formula & space group & case & theory & remark & result \\
\hline
cobalt monosilicide & P213 & free-standing 0.66 nm thick (100) film, 12 atomic layers, Co/Si termination on both surfaces, each cut 0.87 Å above the next Co/Si layer, ordered Cl adlayer on the top surface at 5.2 atoms/nm², T = 300 K, transport along the lower-conductance in-plane <100> direction & RPBE on rescaled r2SCAN geometries & not checked against measurements; a lower magnetic state may have been missed; functionals differ widely on its moments & ballistic conductance per width 1.79 G₀/nm; ballistic conductance per cross-sectional area 0.208 ×10¹⁵ S/m²; ratio to the bulk's ballistic conductance per area 2.75; ratio to the bulk's conductivity (at the same constant relaxation time) 1.96; share of the ballistic conductance in the majority spin channel 73 % \\
Al3Pd2 & P-3m1 & free-standing 3 nm thick (10-10) film, 25 atomic layers, Al-terminated on both sides, T = 300 K, transport along [0001] & PBEsol on rescaled r2SCAN geometries & not checked against measurements & ballistic conductance per width (Fermi level shifted by -0.2 eV) 14.5 G₀/nm; ballistic conductance per width (Fermi level shifted by -0.1 eV) 13.4 G₀/nm; ballistic conductance per width (Fermi level shifted by +0.1 eV) 13.4 G₀/nm; ballistic conductance per width (Fermi level shifted by +0.2 eV) 13.6 G₀/nm \\
silver & Fm-3m & free-standing 0.71 nm thick (111) film, 3-atomic-layer slab, ordered Cl adsorption on the top side at a coverage of 6.9 × 10¹⁴ atoms/cm², conduction along [1-21] at 300 K & RPBE on rescaled r2SCAN geometries & not checked against measurements; the adsorbed atoms are so close that they probably repel and overlap & ballistic conductance per width 7.22 G₀/nm; ballistic conductance per cross-sectional area 0.768 ×10¹⁵ S/m²; ratio to the bulk's ballistic conductance per area 0.926; ratio to the bulk's conductivity (at the same constant relaxation time) 0.620; ratio to the clean film's ballistic conductance (along the same crystal direction) 0.884 \\
NbAs & I41md & free-standing 0.68 nm thick (112) film, 6 atomic layers, unlike faces with the top one Nb-terminated, with 3.2 F atoms/nm² adsorbed in an ordered layer on the top face, 300 K, current along [1-10] & DFT-r2SCAN & not checked against measurements; magnetic here, unlike the bulk, perhaps spuriously; functionals differ widely on its moments; very sensitive to the Fermi level & ballistic conductance per width 0.770 G₀/nm; ballistic conductance per cross-sectional area 0.0879 ×10¹⁵ S/m²; ratio to the bulk's ballistic conductance per area 1.56; ratio to the bulk's conductivity (at the same constant relaxation time) 0.729; share of the ballistic conductance in the majority spin channel 78 % \\
Al3Ni2 & P-3m1 & free-standing 0.8 nm thick (11-20) film, conduction along [0001] at 300 K, 4 atomic planes thick & PBEsol on rescaled r2SCAN geometries & not checked against measurements & ballistic conductance per width (Fermi level shifted by -0.2 eV) 7.24 G₀/nm; ballistic conductance per width (Fermi level shifted by -0.1 eV) 6.60 G₀/nm; ballistic conductance per width (Fermi level shifted by +0.1 eV) 6.87 G₀/nm; ballistic conductance per width (Fermi level shifted by +0.2 eV) 6.77 G₀/nm \\
OsAl & Pm-3m & free-standing 0.42 nm thick (110) film, 2 atomic layers, 300 K, current along [001] & RPBE on rescaled r2SCAN geometries & not checked against measurements & ballistic conductance per width 8.22 G₀/nm; ballistic conductance per cross-sectional area 1.49 ×10¹⁵ S/m²; ratio to the bulk's ballistic conductance per area 1.21; ratio to the bulk's conductivity (at the same constant relaxation time) 0.936 \\
tungsten disilicide & I4/mmm & free-standing 4.09 nm thick (110) film, conduction along [1-10] at 300 K, 18 atomic planes thick & PBEsol on rescaled r2SCAN geometries & not checked against measurements & ballistic conductance per width 13.1 G₀/nm; ballistic conductance per cross-sectional area 0.249 ×10¹⁵ S/m²; ratio to the bulk's ballistic conductance per area 1.81; ratio to the bulk's conductivity (at the same constant relaxation time) 1.07 \\
iridium & Fm-3m & free-standing 3.11 nm thick (111) film, 14-atomic-layer slab, ordered F adsorption on the top side at a coverage of 7.8 × 10¹⁴ atoms/cm², conduction along [10-1] at 300 K & PBEsol on rescaled r2SCAN geometries & not checked against measurements & ballistic conductance per width (Fermi level shifted by -0.2 eV) 58.8 G₀/nm; ballistic conductance per width (Fermi level shifted by -0.1 eV) 58.8 G₀/nm; ballistic conductance per width (Fermi level shifted by +0.1 eV) 59.5 G₀/nm; ballistic conductance per width (Fermi level shifted by +0.2 eV) 58.5 G₀/nm \\
nickel & Fm-3m & free-standing 1 nm thick (111) film, conduction along [10-1] at 300 K, 5 atomic planes thick & DFT-PBEsol & not checked against measurements & ballistic conductance per width 21.2 G₀/nm; ballistic conductance per cross-sectional area 1.64 ×10¹⁵ S/m²; ratio to the bulk's ballistic conductance per area 0.862; ratio to the bulk's conductivity (at the same constant relaxation time) 0.842; share of the ballistic conductance in the majority spin channel 33 % \\
platinum & Fm-3m & free-standing 1.13 nm thick (111) film, 5-atomic-layer slab, ordered N adsorption on the top side at a coverage of 7.5 × 10¹⁴ atoms/cm², conduction along [1-21] at 300 K & PBEsol + non-self-consistent spin-orbit coupling & not checked against measurements & ballistic conductance per width 16.5 G₀/nm; ballistic conductance per cross-sectional area 1.13 ×10¹⁵ S/m²; ratio to the bulk's ballistic conductance per area 0.635; ratio to the bulk's conductivity (at the same constant relaxation time) 0.475; ratio to the clean film's ballistic conductance (along the same crystal direction) 0.746 \\
nickel monosilicide & Pnma & free-standing 1.11 nm thick (001) film, conduction along [010] at 300 K, slab of 16 atomic layers cleaved to leave Si 0.59 Å above the underlying Ni plane on each face, ordered array of 5.9 H adatoms per nm² on the upper face & RPBE on rescaled r2SCAN geometries & not checked against measurements & ballistic conductance per width 8.05 G₀/nm; ballistic conductance per cross-sectional area 0.551 ×10¹⁵ S/m²; ratio to the bulk's ballistic conductance per area 0.979; ratio to the bulk's conductivity (at the same constant relaxation time) 0.739; ratio to the clean film's ballistic conductance (along the same crystal direction) 1.02 \\
purple plague & Fm-3m & free-standing 0.5 nm thick (100) film, 3 atomic layers, Al-terminated on both sides, T = 300 K, transport along [011] & DFT-r2SCAN & not checked against measurements & ballistic conductance per width (Fermi level shifted by -0.2 eV) 5.51 G₀/nm; ballistic conductance per width (Fermi level shifted by -0.1 eV) 6.25 G₀/nm; ballistic conductance per width (Fermi level shifted by +0.1 eV) 7.38 G₀/nm; ballistic conductance per width (Fermi level shifted by +0.2 eV) 6.88 G₀/nm \\
Al3Ru2 & I4/mmm & free-standing 1.31 nm thick (110) film, conduction along [1-1-1] at 300 K, 6 atomic planes thick & PBEsol + non-self-consistent spin-orbit coupling on rescaled r2SCAN geometries & not checked against measurements & ballistic conductance per width (Fermi level shifted by -0.2 eV) 5.52 G₀/nm; ballistic conductance per width (Fermi level shifted by -0.1 eV) 5.43 G₀/nm; ballistic conductance per width (Fermi level shifted by +0.1 eV) 6.09 G₀/nm; ballistic conductance per width (Fermi level shifted by +0.2 eV) 5.17 G₀/nm \\
hafnium nitride & Fm-3m & free-standing 1.75 nm thick (110) film, conduction along [001] at 300 K, 11 atomic planes thick & DFT-r2SCAN & not checked against measurements; magnetic here, unlike the bulk, perhaps spuriously & ballistic conductance per width 19.6 G₀/nm; ballistic conductance per cross-sectional area 0.866 ×10¹⁵ S/m²; ratio to the bulk's ballistic conductance per area 0.808; ratio to the bulk's conductivity (at the same constant relaxation time) 0.692; share of the ballistic conductance in the majority spin channel 51 % \\
TaAs & I41md & free-standing 2.93 nm thick (001) film, 20 atomic layers, unlike faces with the top one Ta-terminated, 300 K, current along the less conductive in-plane <100> axis & RPBE on rescaled r2SCAN geometries & not checked against measurements & ballistic conductance per width (Fermi level shifted by -0.2 eV) 11.3 G₀/nm; ballistic conductance per width (Fermi level shifted by -0.1 eV) 9.65 G₀/nm; ballistic conductance per width (Fermi level shifted by +0.1 eV) 4.81 G₀/nm; ballistic conductance per width (Fermi level shifted by +0.2 eV) 4.53 G₀/nm \\
tantalum carbide & Fm-3m & free-standing 0.89 nm thick (100) film, conduction along [011] at 300 K, 4 atomic planes thick & PBEsol on rescaled r2SCAN geometries & not checked against measurements & ballistic conductance per width (Fermi level shifted by -0.2 eV) 11.1 G₀/nm; ballistic conductance per width (Fermi level shifted by -0.1 eV) 11.4 G₀/nm; ballistic conductance per width (Fermi level shifted by +0.1 eV) 11.9 G₀/nm; ballistic conductance per width (Fermi level shifted by +0.2 eV) 12.2 G₀/nm \\